Calculated properties

1. rhombohedral Zr3NbC2N2(11-20) surface (R-3m, no. 166), 8.1 Å thick film: vdW-DF (remark: doubtful: it includes the strain energy of another functional's geometry) surface energy 2.91 J/m²
2. rhombohedral ordered In0.5Al0.5Te(11-20) surface (R3m, no. 160), 10.1 Å thick film: GGA-PBEsol ionization energy 4.62 eV
3. double perovskite Ca2NiWO6(010) surface, 11.0 Å thick film: HLE16 ionization energy 6.49 eV
4. MnNi5 (Cmmm), (100) surface, 7.0 Å film: r2SCAN meta-GGA surface energy 2.48 J/m²